Calculated properties

Q: What does a mean-field microkinetic model on optB88-vdW//rev-vdW-DF2 (worse than guessing on published processes) give for thermal atomic layer deposition of TiN from TiF$_{4}$ followed by N$_{2}$H$_{4}$ on the mixed N/Ti-terminated TiN(100) surface (doses: 10 Pa for 2 s then 100 Pa for 10 s, with 5 s purges) (remark: this model missed its lab check; the model lacks some of a nitride's states, so a lack of growth may be false; no growth of TiN; that may be false, as this functional puts deposition too far uphill)?
A: The net N growth per cycle (100 °C) is 0.00 atoms/nm², the net Ti growth per cycle (100 °C) is 0.00 atoms/nm², the net N growth per cycle (200 °C) is 0.00 atoms/nm², the net Ti growth per cycle (200 °C) is 0.00 atoms/nm², the net N growth per cycle (300 °C) is 0.00 atoms/nm² and the net Ti growth per cycle (300 °C) is 0.00 atoms/nm².